Calculations on a Ga atom (bonded to 4 O; 3.15 Å from the defect) at an O vacancy holding one H (charge -1; as H on metal; the missing O was bonded to 2 In and 1 Ga; nearest metals In at 1.8 Å, Ga at 2.1 Å, In at 2.4 Å, In at 3.5 Å and Ga at 3.5 Å) in amorphous InGaZnO4 (cooled at 270 K/ps) with r2SCAN (remark: not checked against measurements; a learned potential made the glass; it may ionize in a larger cell; metals trap two of the electrons, and in HSE06 such forms are almost never as stable as charge +1; without the cell's charged background, about 0.2 eV higher per unit of positive charge; with the core hole its sign may differ) yield an initial-state Ga 1s core-level shift (CLS) from the mean Ga binding energy in the defect-free film of 0.53 eV and a Ga 1s binding energy shift in the initial-state approximation, relative to the same atom without the defect of -0.07 eV. With r2SCAN, we obtain for a Ga atom (bonded to 4 O; 3.10 Å from the defect) at an O vacancy holding two H (charge +2; as one H on metal and a hydroxyl; the missing O was bonded to 3 Ga; nearest metals Ga at 1.8 Å, Ga at 1.8 Å, Ga at 2.6 Å, Ga at 3.1 Å and Ga at 3.5 Å) in a-Ga2O3 (remark: not checked against measurements; a learned potential made the glass; without the cell's charged background, about 0.2 eV higher per unit of positive charge; with the core hole its sign may differ) an initial-state Ga 1s core-level shift (CLS) from the mean Ga binding energy in the defect-free film of 0.30 eV and a Ga 1s binding energy shift in the initial-state approximation, relative to the same atom without the defect of 0.17 eV.